Simulation summary

a 3-atom Cu cluster on Si(111), with one CH3 on each top Si atom, lowest form found, unreacted with the surface / DFT-PBEsol (remark: the same calculation in r2SCAN+rVV10 missed its lab check; may include a change of the surface itself) / energy per atom relative to the bulk metal 2.40 eV / binding energy per atom against free atoms (positive if bound) 1.67 eV
Ru (0001), bare, reaction AlEt3 → AlEt2* + Et* (AlEt3 = triethylaluminium) at a full inhibitor layer of (dimethylamino)trimethylsilane (bound by SiMe3(NMe2) → SiC5H14N* + ½ H2; 1.9 per nm²), 1.57 nm² periodic slab model / r²SCAN+rVV10 (remark: not checked against measurements; the inhibitors move aside, over an unknown barrier) / reaction energy (from the separated reactants to the adsorbed products) -1.42 eV
O vacancy in amorphous In–Ga–Zn–O with a cation ratio In:Ga:Zn of 1:1:4, averaged over sites, EF = CBM, ½O2 reference / DFT (r2SCAN) (remark: a learned potential made the glass; not checked against measurements; some of its traps are shallow in r2SCAN, and may ionise in a larger cell) / formation energy (charge 0) 3.68 eV
gas-phase reaction MoHF4 → MoF3 + HF / ωB97M(2)//PBE0-D3(BJ) (remark: not checked against measurements; the products need a change of spin) / activation enthalpy at 298 K (one step) 152.3 kJ/mol
Cl-passivated Si(001)-(2×1), reaction SiCl2(g) + Cl* → SiCl3* (insertion in a surface bond) at a surface Ge atom next to Si, 2.36 nm² simulation cell / ωB97M-V//r²SCAN+rVV10 (remark: not checked against measurements) / activation barrier (from the adsorbed state) 0.39 eV / transition-state energy (relative to the separated reactants) 0.05 eV / reverse barrier 1.96 eV / overall barrier (largest rise from any state to a later one) 0.39 eV
elementary step AlHI* → AlI* + H* at the Al/Co-terminated (110) surface of CoAl / optB88-vdW//rev-vdW-DF2 (remark: the same calculation in rev-vdW-DF2 missed its lab check) / activation barrier from the adsorbed reactant 0.02 eV
anatase TiO2, (100) film at -2% biaxial strain, space group Imma, the ideal anatase cell's axes / r²SCAN+rVV10 (remark: not checked against measurements) / lattice constant a 3.836 Å / lattice constant b 3.699 Å / lattice constant c 9.337 Å / volume per formula unit 33.13 Å³
an O vacancy in amorphous In-Zn oxide (In:Zn = 1:1) / DD-PBE0 (remark: a learned potential made the glass; not checked against measurements) / standard deviation over samples of the long-range migration barrier from the deepest site (charge +2) 0.15 eV
(111) surface of copper, initially bare, with 1.5 fluorine atoms added per square nanometer, recoil ejection of Cu from the surface, kick along the outward normal to the Cu atom, which has 9 Cu-Cu and 1 Cu-F bonds to the surface and lies 1.40 Å below the highest atom, 0.66 nm² cell at 0 K / r²SCAN molecular dynamics (remark: not checked against measurements) / outward kinetic energy left to the Cu once it has escaped (estimated after a recoil of 6.02 eV) 0.34 eV / outward kinetic energy left to the Cu once it has escaped (estimated after a recoil of 6.715 eV) 1.10 eV
Al2SiO5 (amorphous), reaction Si-O + NH3 → Si-NH2 + H-O of one molecule with one Si-O bond, at one 1.61 Å bond chosen for a low-energy saddle point, where the Si under attack has 4 O neighbours and the leaving O has 1 Si and 1 Al, its other bond lying at 122° to this one / transition-state theory on r²SCAN+rVV10 (remark: not checked against measurements; a learned potential made the glass; other bonds change too; may be several orders of magnitude too high; the search is unsure in glasses with a metal; includes the molecule's move from another atom, where it may react more easily; rough, as the saddle's unstable mode wasn't resolved; the attacked bond doesn't fully break; no tunnelling or back reaction) / log10 of the rate constant in s⁻¹ (once the molecule is beside the bond, 25 °C) -7.4
zinc-blende GaAs [F-43m], B on As's site, charge -2 / HSE06 (partly with r²SCAN force constants) + T-matrix (remark: not checked against measurements; the defect's scattering is probably a little low; a weak resonance can come from the cell's size) / resonant phonon-scattering frequency 3.7 THz
unsupported 5-cation-layer HfO2 (001) slab cleaved from the monoclinic P21/c phase, pristine surface / HSE06 on r²SCAN+rVV10 geometries (remark: this method missed its lab check; the k-mesh can miss a band edge) / ionisation energy (from the bulk band edge, mean of both faces) 8.50 eV
Ce-substituted Pca2₁ HfO2, 3.12% of cation sites, zero external stress, one special quasi-random Hf31CeO64 cell, domain-wall-free switching with interchange of the spacer and polar layers / DFT-PBEsol (remark: the same calculation in r2SCAN+rVV10 missed its lab check; another path to the same state is lower; real films switch at far lower fields) / intrinsic coercive field from the path's steepest slope (forward) 16.5 MV/cm / intrinsic coercive field from the path's steepest slope (backward) 16.5 MV/cm
interstitial C at the Σ11 (113)[1-10] symmetric tilt grain boundary in fluorite NiSi2, ground-state solute position, one solute per 0.72 nm² of boundary / DFT (r2SCAN) / shortest C-Si distance from the solute 1.84 Å / shortest C-Ni distance from the solute 2.02 Å / Bader charge of the C solute -2.35 e / Voronoi volume of the C solute 11.1 Å³
a-InGaZnO (In:Ga:Zn = 2:1:2), Ga atom (bonded to 4 O; to 5 O without the defect; 3.89 Å from the defect) at an O vacancy (charge +2; the missing O was bonded to 2 In, 1 Ga and 1 Zn; nearest metals Zn at 1.9 Å, Ga at 2.0 Å, In at 2.4 Å, In at 2.6 Å and Ga at 3.3 Å) / DFT (r2SCAN) (remark: such values missed their lab check; a learned potential made the glass) / quadrupole coupling C_Q of ⁷¹Ga -21.5 MHz / field-gradient asymmetry η 0.84
a-InGaZnO (In:Ga:Zn = 5:1:3), In atom (neighbours O at 2.09, 2.09, 2.12, 2.17 and 2.18 Å; nearest metal Zn at 3.21 Å), defect-free, melt-quenched sample 1 / r²SCAN ΔSCF (remark: not checked against measurements; a learned potential made the glass) / core-level In 3d binding-energy shift (relative to its element's mean in the defect-free film) 0.10 eV
gas-phase dissociative electron attachment e⁻ + i-C3F7OCH3 → CH3OC(CF3)2⁻ + F, parent molecule: heptafluoroisopropyl methyl ether / PBE0-D3(BJ)//ωB97X-D3(BJ) (remark: not checked against measurements) / thermochemical threshold energy at 0 K 2.50 eV
polar Pca2₁ phase of HfO2 with 6.25 cat.% Al and compensating vacancies on 1.56% of O sites, (111) film under +1% biaxial strain, one quasirandom Hf30Al2O63 supercell, lowest of the unconstrained polarization-reversal paths found, 32 f.u. reversed / DFT (LDA) (remark: not checked against measurements) / switching barrier 44.5 meV per formula unit
adsorbate-free amorphous InGaZnO4, etch step CF4(g) → CF3 (on 1 O) + F (on 1 Ga and 1 Zn) (CF4 breaking its C-F bond), lateral cell size: 1.16 nm² / HSE06-D3(BJ)//r²SCAN+rVV10 (remark: one patch of a glass that a learned potential made) / calculated gap of the thin slab with its surface states (before the step) 2.99 eV / highest occupied level of the slab (before the step, relative to vacuum) -8.03 eV / lowest unoccupied level of the slab (before the step, relative to vacuum) -5.04 eV / calculated gap of the thin slab with its surface states (at the transition state) 3.00 eV / calculated gap of the thin slab with its surface states (with the products adsorbed) 3.05 eV
reaction of OH⁻ with Ge(OSiH3)2(SiH3)-SiH3 in water, breaking the Ge–Si bond (cluster model of native-oxide-covered SiGe), microsolvated by 3 extra waters, 1 mol/L etchant, associative route / r²SCAN-D4/SMD//B3LYP-D4 (remark: this method missed its lab check; rough, as its top isn't a saddle; ωB97M-V's barriers for Ge and SiGe are far above those from measured etch rates) / Gibbs energy barrier at 25 °C (largest rise from the reactants or any minimum reached first) 79.2 kJ/mol / log10 of the Eyring rate per bond in s⁻¹ (25 °C, 1 mol/L of etchant) -1.1
amorphous Ga-Zn-O with Ga:Zn = 1:1, O atom (bonded to 3 Ga at 1.85 to 1.89 Å) (the lower in coupling of 2 such), defect-free, melt-quenched sample 1 / DFT (r2SCAN) (remark: such values missed their lab check; a learned potential made the glass) / quadrupole coupling C_Q of ¹⁷O 4.12 MHz / field-gradient asymmetry η 0.23
the reaction WOF4* + BH2* → WOF3* + BH2F* on W(110) / optB88-vdW//rev-vdW-DF2 (remark: the same calculation in rev-vdW-DF2 missed its lab check) / activation barrier from the separately adsorbed reactants 0.76 eV
SrIn3 [P63/mmc], r2SCAN structure / LAK / mean Fermi velocity 7.62 ×10⁵ m/s
reaction CuCl(C2H4)(g) + e⁻ → Cu(C2H4)(g) + Cl⁻(g) / B2GP-PLYP-D3(BJ)//ωB97X-D3(BJ) (remark: not checked against measurements) / thermochemical threshold energy at 0 K 1.68 eV
gas-phase dissociative electron attachment e⁻ + InMe(CF3) → InMe⁻ + CF3 / CCSD(T)//ωB97X-D3(BJ) (remark: not checked against measurements) / thermochemical threshold energy at 0 K 0.99 eV
AlCl3 on amorphous SiO2 carrying OSiMe3 and OH at 2.1 and 2.1 per nm², respectively, coverage 0.69 × 10¹⁴ cm⁻², molecular state / r²SCAN+rVV10 (remark: not checked against measurements; distant slab atoms move, so it may depend on the cell's size; one small patch, and a learned potential made the glass; counts from the monomer, though the vapour can be largely dimers; the surface is metastable, as it has a lower form) / adsorption energy (negative if bound) -1.76 eV
the reaction SiFI* → SiF* + I* on Ni-terminated δ-Ni2Si(100) (axes b < a < c) / rev-vdW-DF2 (remark: this method missed its lab check; an adsorbate has partly split; the saddle is mainly another motion than the bond's breaking) / activation barrier from the adsorbed reactant 0.25 eV
wurtzite aluminum nitride [P63mc, #186], point defect Vac_N, total magnetic moment 0 μB for q = +3 and 1 μB for q = +2 / HISS (remark: such values missed their lab check) / relaxation energy (charge +3, from the geometry of charge +2) 1.22 eV / Huang Rhys factor (charge +3, from the geometry of charge +2) 29 / effective phonon energy (charge +3, along the +3/+2 configuration coordinate) 38 meV / relaxation energy (charge +2, from the geometry of charge +3) 1.31 eV / Huang Rhys factor (charge +2, from the geometry of charge +3) 29 / effective phonon energy (charge +2, along the +3/+2 configuration coordinate) 41 meV
P42/nmc tetragonal HfO2 containing 6.25% barium and 6.25% molybdenum on the metal sites, zero pressure, one Hf28Ba2Mo2O64 SQS / DFT-PBEsol (remark: not checked against measurements; the tetragonal cell is distorted, and is tetragonal only on average) / mean optical permittivity 5.29
aqueous-phase reaction between CH3C(O)OOH and SiH2(OH)(SbH2) forming CH3COOH and SiH2(OH)(OSbH2), in pure water, 1 M undissociated molecules, continuum solvation only / ωB97M-V/SMD//B3LYP-D4 (remark: checked against only a few measurements) / Gibbs energy of reaction at 25 °C -427.7 kJ/mol / electronic energy of reaction -433.7 kJ/mol
B1 magnesium oxide, point defect N_O, charge 0, spin 1/2, about D3d symmetry, nucleus: O with 6 Mg at 2.08 to 2.11 Å, 3.01 Å from the atom with the most spin, mean of 6 alike / DD-PBE0 on HSE06 geometries / isotropic ¹⁷O hyperfine coupling a 1.70 MHz / axial ¹⁷O hyperfine coupling b (A∥ = a + 2b) -0.11 MHz / quadrupole coupling eQVzz/h of ¹⁷O 0.36 MHz / net spin on the atom (in its Voronoi cell) -0.002 electrons
bare Si(100), with buckled dimers (p(2×2)) versus amorphous Si3N4 with 4.3 NH2 and 4.3 NH per nm², initial uptake of methylsilane with no inhibitor, P_prec = 10 Pa / transition-state theory on r²SCAN+rVV10 (no better than guessing on published processes) (remark: this method missed its lab check on sticking probabilities; first steps on ideal surfaces, not a film's selectivity; one patch of a glass that a learned potential made; the slab has a lower form; this approach missed its lab check on selectivity; uptake on bare Si may be too low) / log10 of the uptake rate on bare Si over that on Si3N4 (400 °C) 11.1 / log10 of the uptake rate on bare Si over that on Si3N4 (500 °C) 9.8